| crystal | symmetry | system | method | remark | result | experimental value |
|---|---|---|---|---|---|---|
| Zn₂TeO₅ | C2/c | - | r²SCAN | - | net magnetic moment μ 0.00 μ_B/atom | - |
| Ga₄SrO₇ | C2/c | - | r²SCAN | - | bulk modulus 102 GPa | - |
| Mg3N2 | Ia-3 | - | HSE | - | computed E_g^dir 2.75 eV | band gap = 2.8 eV (anti-bixbyite) |
| Ti₄CoS₈ | C2/m | - | r2SCAN, quasi-harmonic to first order | - | mean linear thermal expansion coefficient at 300 K from r2SCAN 15.7 ×10⁻⁶ K⁻¹; mean linear CTE (300–1000 K, r2SCAN) 16.9 ×10⁻⁶ K⁻¹; thermodynamic Gruneisen parameter γ_th at T = 300 K from the r2SCAN meta-GGA 1.33; r2SCAN thermal pressure coefficient at 300 K 2.78 MPa/K | - |
| CaAg2GeSe4 | P-42m | - | HSE | - | computed E_g^dir 1.30 eV; computed band gap in the presence of spin-orbit coupling 1.20 eV | - |
| LaPdCuGa2 | P4/nmm | (100) surface | r²SCAN | - | vacuum work function 3.89 eV | - |
| Ba₂H₃I | P3̄m1 | - | r²SCAN | - | net magnetic moment μ 0.00 μ_B/atom | - |
| IrRuCa₂O₆ | C2/m | - | r²SCAN | - | largest atomic magnetic moment 1.04 μ_B; μ_0M_s 0.00 T; min(E_non-FM) − E_FM -25 meV per magnetic atom | - |
| Sr10MnRu4O20 | I4/m | - | r²SCAN | - | average volume per atom 13.7 A^3/atom | - |
| Ni₃Mo₂Ge | P6₃/mmc | - | GGA-PBEsol | - | density 9.97 g/cm³; E_compound − E_competing phases -4 meV/atom; N(E_F) 1.09 per eV per atom | - |
| (112̄0) GaCu₂Y₃ surface | P3̄m1 | - | r²SCAN | - | vacuum work function 3.47 eV | - |
| In3CrF6 | R-3 | - | r2SCAN+U | the magnetic order is undecided | largest atomic magnetic moment 2.44 μ_B; μ_0M_s 0.21 T; min(E_non-FM) − E_FM 0.0 meV per magnetic atom | - |
| (111) P₂Cl₄ surface | P1̄ | - | r2SCAN+rVV10 | - | γ_surf 0.11 J m⁻² | - |
| ZrW2 | Fd-3m | (110) surface | r²SCAN | - | γ_surf 3.19 J m⁻² | - |
| OsLi₆N₄ | P4₂/nmc | NM calculation | r²SCAN | - | average volume per atom 9.7 A^3/atom | - |
| ThRu2 | Fd-3m | - | r²SCAN | - | density 12.94 g/cm³; E_compound − E_competing phases 59 meV/atom; energy of cohesion 6.48 eV/atom; N(E_F) 1.06 per eV per atom | - |
| SnLa₂CaN | P4/mmm | - | r²SCAN | - | density 5.83 g/cm³; E_compound − E_competing phases 10 meV/atom; energy of cohesion 4.74 eV/atom; N(E_F) 0.44 per eV per atom | - |
| AlCu₄Ti | P3m1 | - | r²SCAN | - | density 7.15 g/cm³; E_compound − E_competing phases 77 meV/atom; energy of cohesion 4.12 eV/atom; N(E_F) 0.38 per eV per atom | - |
| Hg2Cd3SeS4 | I-4m2 | - | r²SCAN | - | density 5.97 g/cm³; E_compound − E_competing phases 14 meV/atom; energy of cohesion 2.42 eV/atom | - |
| Pd₄MgH₄ | I4/m | - | HSE | - | computed energy band gap 0.00 eV | - |
| chalcopyrite CdGeAs₂ | - | - | r2SCAN+rVV10 | - | formation enthalpy -0.13 eV/atom | formation enthalpy = -64.8 kJ/mol |
| Ni₂Mn | I4₁/amd | - | PBEsol+DMFT at 600 K with a fixed double counting, paramagnetic | - | computed paramagnetic-phase band gap from dynamical mean-field theory 0.0 eV; largest unscreened (instantaneous) local moment along one axis within DMFT 3.66 μ_B; maximum persistent local moment μ_loc (one Cartesian component, paramagnetic DMFT) 3.50 μ_B | - |
| CoAgPO₄ | P1̄ | - | derived from the RPA on the spins' coupling (on r2SCAN+U's orbitals) | too small to rank the orders | RPA stabilization energy of the lowest antiferro- or ferrimagnetic order over FM 2.4 meV per magnetic atom | - |
| BaMg2S3 | Immm | - | diffusion Monte Carlo on cohesion (with LDA's fixed nodes, against r2SCAN) | - | cohesive energy correction ΔE_coh from diffusion quantum Monte Carlo -0.06 eV/atom | - |
| wurtzite-derived MoZn₃N₄ | - | - | the RPA on the bulk modulus (on r2SCAN's orbitals) | - | B_RPA 154 GPa | - |
| Sc₂O₃ | R3̄c | - | r²SCAN | - | density 3.92 g/cm³; E_compound − E_competing phases 37 meV/atom; energy of cohesion 7.14 eV/atom | Sc2O3 (Ia-3): cohesive energy = 7.07 eV per atom (heats of formation); Sc2O3 (cubic, Ia-3): density = 3.864 g/cm³ (298 K) |
| (001) ordered CdTe₀.₅Se₀.₅ surface | P4̄m2 | - | r2SCAN+rVV10 | - | γ_surf 0.50 J m⁻² | - |
| Bi₂Sr₄O | I4mm | - | r2SCAN0 | - | computed energy band gap 2.30 eV | - |
| NiBaN | Pnma | - | r²SCAN | - | rigidity modulus 27 GPa; Young's modulus 70 GPa | - |
| TiPdGe | F-43m | - | HSE | - | computed E_g^dir 2.00 eV; computed band gap in the presence of spin-orbit coupling 0.95 eV | - |
| Fe₅B₂ | C2/c | - | r²SCAN | - | computed energy band gap 0.00 eV | - |
| cubic TiS₂ | - | - | r²SCAN | - | net magnetic moment μ 0.00 μ_B/atom | - |